Simulation summary

InGaZnO4 (amorphous, low density, 5.24 g/cm³), Ga atom (bonded to 4 O; 3.70 Å from the defect) at an O vacancy holding one H (charge -1; as H on metal; the missing O was bonded to 1 In and 2 Zn; nearest metals Zn at 1.9 Å, In at 2.4 Å, Zn at 2.8 Å, Ga at 3.2 Å and Ga at 3.4 Å) / DFT (r2SCAN) (remark: not checked against measurements; a learned potential made the glass; metals trap two of the electrons, and in HSE06 such forms are almost never as stable as charge +1; without the cell's charged background, about 0.2 eV higher per unit of positive charge; with the core hole its sign may differ) / Ga 1s XPS binding energy shift (initial-state approximation) referenced to the mean of all Ga sites in the defect-free film: 0.30 eV / initial-state gallium 1s core-electron binding energy minus that of the same atom without the defect: -0.11 eV